Simulation summary

a study of an altermagnet's splitting in HSE06 (with r²SCAN+U+rVV10's k-mesh correction) predicts that ZnMnCl4 (Fdd2) has a mean AM spin splitting at the HSE06 level of 0.086 eV.